DFT results

1. Pm-3n V3Si(100)/P63/mmc Tm(10-11): r²SCAN+rVV10 W_sep 3.29 J m-2, shortest film–substrate distance 2.84 Å, junction contact potential 1.06 eV
2. R-3c Ga2O3(01-12)/I41/a BaWO4(101) junction: r²SCAN+rVV10 with HSE06 band edges VBM of the film relative to the substrate 0.97 eV, CBM of the film relative to the substrate -0.61 eV
3. I4/mmm K2HgO2(001)/Fdd2 PdF4(010): r²SCAN+rVV10 W_sep 1.46 J m-2, shortest film–substrate distance 2.53 Å, interface dipole -7.10 eV
4. Cd0.8125Mg0.1875Te/CdTe interface, coherently strained to (001)-oriented CdTe: HSE06 + SOC CBM of the second layer relative to the first layer -0.170 eV, VBM of the first layer relative to the second layer -0.118 eV, calculated bandgap of the first layer 1.555 eV, calculated bandgap of the second layer 1.266 eV
5. Pm-3n Nb3Sn(110)/Fdd2 Au2O3(010): r²SCAN+rVV10 shortest film–substrate distance 1.82 Å, interface dipole -1.97 eV
6. P63/mmc La(0001)/P42/mnm MnF2(100): r²SCAN+rVV10 shortest film–substrate distance 2.41 Å, interface dipole -0.59 eV
7. In0.25Al0.3125Ga0.4375N/Al0.5Ga0.5N interface, coherently strained to (0001)-oriented GaN: HSE06 + SOC CBM of the second layer relative to the first layer 0.899 eV, calculated bandgap of the first layer 2.904 eV, calculated bandgap of the second layer 4.121 eV
8. P63/mmc C(0001)/Cmcm ZrGe2(021): r²SCAN+rVV10 W_sep 0.33 J m-2, shortest film–substrate distance 3.30 Å, junction contact potential -0.34 eV